DFT results

* aluminum hydride (R$\bar{3}$c, #167), -0.75% biaxial strain in the (0001) plane: PET-OMat-S (machine-learned potential) energy relative to the unstrained structure 0.156 meV atom⁻¹, avg. in-plane stress (+ = tension) -0.382 GPa
* rock-salt strontium sulfide (Fm$\bar{3}$m, #225), +3% biaxial strain in the (111) plane: r2SCAN meta-GGA energy relative to the unstrained structure 14.07 meV atom⁻¹, avg. in-plane stress (+ = tension) 2.736 GPa
* rock-salt PbTe (Fm-3m), +1.5% biaxial strain in the (001) plane, other dimensions held: GGA-PBEsol energy relative to the unstrained structure 5.719 meV atom⁻¹, avg. in-plane stress (+ = tension) 1.761 GPa
* ordered Mg$_{0.75}$Zn$_{0.25}$O (I4/mmm, #139), +3.6% biaxial strain in the (001) plane, other dimensions held: rigid-ion Morse (force field) energy relative to the unstrained structure 26.56 meV atom⁻¹, avg. in-plane stress (+ = tension) 11.20 GPa
* zinc-blende boron phosphide (F$\bar{4}$3m, #216), -3% biaxial strain in the (001) plane: r2SCAN meta-GGA energy relative to the unstrained structure 28.57 meV atom⁻¹, avg. in-plane stress (+ = tension) -13.63 GPa
* Al (Fm-3m), +1.5% biaxial strain in the (001) plane, other dimensions held: r2SCAN meta-GGA (remark: doubtful: the k-mesh, or the interpolation on it, may be too coarse) energy relative to the unstrained structure 5.053 meV atom⁻¹, avg. in-plane stress (+ = tension) 3.221 GPa
* ordered Sc$_{0.5}$In$_{0.5}$N (P3m1, #156), -3% biaxial strain in the (0001) plane: GGA-PBE energy relative to the unstrained structure 20.26 meV atom⁻¹, avg. in-plane stress (+ = tension) -7.238 GPa
* AlB$_3$N$_4$ (P$\bar{4}$m2, #115), -1.5% biaxial strain in the (100) plane: GFN1-xTB (tight binding) energy relative to the unstrained structure 7.121 meV atom⁻¹, avg. in-plane stress (+ = tension) -10.82 GPa
* aluminum antimonide, +3% uniaxial strain along [110], other dimensions held: rSCAN energy relative to the unstrained structure 8.192 meV atom⁻¹, uniaxial stress σ (positive in tension) 2.909 GPa
* wurtzite silicon carbide, +1% biaxial strain in the (10-10) plane, other dimensions held: Tersoff (force field) energy relative to the unstrained structure 3.678 meV atom⁻¹, avg. in-plane stress (+ = tension) 5.721 GPa
* ScLiS$_2$ (R$\bar{3}$m, #166), +1.5% uniaxial strain along [1-100]: PET-MAD-S 1.6 (machine-learned potential) energy relative to the unstrained structure 1.519 meV atom⁻¹, uniaxial stress σ (positive in tension) 1.803 GPa
* GaBNP (P3m1, #156), +3% biaxial strain in the (0001) plane, other dimensions held: CHGNet 0.3.0 (machine-learned potential) energy relative to the unstrained structure 17.62 meV atom⁻¹, avg. in-plane stress (+ = tension) 7.631 GPa
* rock-salt niobium carbide (Fm$\bar{3}$m, #225), +1.2% uniaxial strain along [110]: PET-OMAD-S (machine-learned potential) energy relative to the unstrained structure 1.392 meV atom⁻¹, uniaxial stress σ (positive in tension) 3.479 GPa
* Ruddlesden-Popper barium orthostannate, +1.6% uniaxial strain along [001], other dimensions held: optB88-vdW energy relative to the unstrained structure 2.399 meV atom⁻¹, uniaxial stress σ (positive in tension) 2.695 GPa
* half-Heusler NiYSb, +2.4% biaxial strain in the (001) plane: GGA-PBE energy relative to the unstrained structure 14.99 meV atom⁻¹, avg. in-plane stress (+ = tension) 4.403 GPa
* ordered Ga$_{0.5}$Al$_{0.5}$P$_{0.5}$Sb$_{0.5}$ (Pmm2, #25), -3.6% uniaxial strain along [010], other dimensions held: PET-OMat-S (machine-learned potential) energy relative to the unstrained structure 12.77 meV atom⁻¹, uniaxial stress σ (positive in tension) -4.543 GPa
* perovskite potassium magnesium fluoride, +1.6% biaxial strain in the (001) plane: PET-OMAD-S (machine-learned potential) energy relative to the unstrained structure 2.977 meV atom⁻¹, avg. in-plane stress (+ = tension) 2.265 GPa
* zinc oxide, +1% biaxial strain in the (0001) plane, other dimensions held: Tersoff (force field) energy relative to the unstrained structure 2.369 meV atom⁻¹, avg. in-plane stress (+ = tension) 3.155 GPa
* HfSiC$_2$ (R3m, #160), +2.4% biaxial strain in the (0001) plane, other dimensions held: r2SCAN meta-GGA energy relative to the unstrained structure 17.71 meV atom⁻¹, avg. in-plane stress (+ = tension) 8.588 GPa
* stishovite (SiO2) (P42/mnm), -1% uniaxial strain along [110]: PBEsol+D3(BJ) energy relative to the unstrained structure 1.476 meV atom⁻¹, uniaxial stress σ (positive in tension) -6.250 GPa
* gallium antimonide, +0.75% biaxial strain in the (110) plane: GGA-PBE energy relative to the unstrained structure 1.023 meV atom⁻¹, avg. in-plane stress (+ = tension) 0.723 GPa
* ordered ZnS$_{0.5}$Se$_{0.5}$ (P3m1, #156), -1% biaxial strain in the (0001) plane: Stillinger-Weber (force field) energy relative to the unstrained structure 1.857 meV atom⁻¹, avg. in-plane stress (+ = tension) -1.448 GPa
* B$_2$NAs (P$\bar{4}$m2, #115), -2% biaxial strain in the (001) plane: optB86b-vdW energy relative to the unstrained structure 10.89 meV atom⁻¹, avg. in-plane stress (+ = tension) -9.255 GPa
* potassium tetrabromoplatinate(II) (P4/mmm, #123), +1% biaxial strain in the (001) plane: r2SCAN meta-GGA energy relative to the unstrained structure 0.550 meV atom⁻¹, avg. in-plane stress (+ = tension) 0.289 GPa